Calculated properties

rhombohedral Y4Hf3SnO14 in No. 166 by MACE-MPA-0 (machine-learned potential) -> formation energy -3.48 eV/atom
Mg2ZnCdTe4 in Pm by PBEsol -> density 4.759 g/cm³, mean distance to the nearest neighbour 2.711 Å, mean distance from Cd to its 4 nearest neighbours 2.805 Å, mean distance from Zn to its 4 nearest neighbours 2.669 Å
trigonal HfZr2N3 in No. 164 by revPBE -> density of states within about 0.4 eV of the Fermi level 0.266 states/eV per atom
cubic Rb4Ca3CdCl12 in No. 229 by LDA (remark: doubtful) -> hole mass (harmonic mean over directions) 1.481 m_e
orthorhombic TiVSi4 in No. 38 by PBE -> volume 13.7 Å³/atom
trigonal TaNb3S4Se4 in No. 156 by optB88-vdW (remark: doubtful: it includes the strain energy of another functional's geometry) -> formation energy -1.03 eV/atom
Al3SbP2 in Cc by PBE -> highest zone-centre vibration of the computed cell 418.0 cm⁻¹, energy of mixing from AlP and AlSb in the F-43m structure 41.54 meV/atom
rhombohedral InAlO3 in No. 155 by PBE -> lattice constant a 5.238 Å, lattice constant c 13.77 Å, density 5.778 g/cm³, mean distance to the nearest neighbour 1.993 Å, mean distance from In to its 6 nearest neighbours 2.200 Å
tetragonal RuNiSi4 in No. 123, (101) face, 12.7 Å thick by PBEsol -> surface energy 1.16 J/m2
NiAs-type CrTe, (10-10) face, 7.0 Å thick by PBEsol -> work function 4.48 eV
monoclinic Mg3Cd3Zn6Se8S4 in No. 8 by PET-MAD-S 1.6 (machine-learned potential) -> shear modulus (Hill average) 21.66 GPa, Young's modulus (Hill average) 57.65 GPa, highest zone-centre vibration of the computed cell 354.5 cm⁻¹, energy of mixing from MgCdZn2S4 and MgCdZn2Se4 in the P3m1 structure 2.776 meV/atom, Poisson's ratio (Hill average) 0.331, longitudinal speed of sound in a polycrystal 4.353 km/s
β-H2CoO2, free-standing 2D crystal, number of layers: 1 by rev-vdW-DF2 -> cleavage energy 0.54 J/m2
alpha-SnO in No. 129, free-standing 2D crystal, number of layers: 1 by optB88-vdW -> electron affinity 2.29 eV [observed: SnO (P4/nmm): electron affinity = 3.8 eV (printed film about 4 nm thick, UPS)]
cubic CaSn3Se3S in No. 221 by MACE-MPA-0+D3(BJ) (machine-learned potential) -> shear modulus (Hill average) 21.06 GPa, Young's modulus (Hill average) 55.95 GPa, elastic constant C11 120.0 GPa, elastic constant C12 21.59 GPa, elastic constant C44 10.93 GPa, highest zone-centre vibration of the computed cell 180.2 cm⁻¹
Al2TaNbN4O2 in P1, neutral N vacancy (site 4 of 4), 30-atom cell by PBE -> net spin moment of the cell 1 μB
GeSiO4 in Cmmm, (010) surface, 6.1 Å film by HSE06@PBE -> ionization potential 9.33 eV